the gas-phase dissociative ionization e⁻ + InH2(OiPr) → InH(OiPr) + H⁺ + 2 e⁻ was studied in B2GP-PLYP-D3(BJ)//ωB97X-D3(BJ) (remark: not checked against measurements), where its thermochemical onset at 0 K equals 16.41 eV.

the gas-phase dissociative ionization e⁻ + In(Me-amd) → In⁺ + Me-amd + 2 e⁻ (Me-amd: N,N'-dimethylacetamidinato) was studied in r²SCAN-D4//ωB97X-D3(BJ) (remark: not checked against measurements), where its thermochemical onset at 0 K equals 9.03 eV.

the gas-phase electron-impact dissociative ionization RuOCl + e⁻ → Cl⁺ + RuO + 2e⁻ was studied in B2GP-PLYP-D3(BJ)//ωB97X-D3(BJ) (remark: not checked against measurements; a ground state's spin is unsure), where its thermochemical onset at 0 K equals 16.47 eV.

the gas-phase dissociative ionization e⁻ + InMe2(NCO) → InMe2 + NCO⁺ + 2 e⁻ was studied in r²SCAN-D4//ωB97X-D3(BJ) (remark: not checked against measurements), where its thermochemical onset at 0 K equals 15.75 eV.

the gas-phase ion-pair formation e⁻ + Al(C5Me5)Me2 → AlMe2⁺ + C5Me5⁻ + e⁻ was studied in r²SCAN-D4//ωB97X-D3(BJ) (remark: not checked against measurements), where its thermochemical onset at 0 K equals 8.13 eV.

the gas-phase dissociative electron attachment e⁻ + Ga(NHMe) → Ga⁻ + NHMe was studied in PBE0-D3(BJ)//ωB97X-D3(BJ) (remark: not checked against measurements; an atom's spin-orbit lowering may be too small), where its thermochemical onset at 0 K equals 2.90 eV.

Within r²SCAN-D4//ωB97X-D3(BJ), the gas-phase dissociative ionization e⁻ + Fe(C4H6)(CO)3 → Fe(CO)3⁺ + 1,3-C4H6 + 2 e⁻ (ligand: butadiene) (remark: not checked against measurements) is found to have a thermochemical onset at 0 K of 10.50 eV.

Within r²SCAN-D4//ωB97X-D3(BJ), the reaction AlF(OH)(g) + e⁻ → AlF⁺(g) + OH⁻(g) + e⁻ (remark: not checked against measurements) is found to have a thermochemical onset at 0 K of 11.31 eV.